formula; theory; remark; E_b for neutral pair from neutral constituents (> 0 is attractive) [eV]
Sn on Mo's site beside a vacancy of S in free-standing monolayer 2H-MoS2; r²SCAN+rVV10; not checked against measurements; 1.16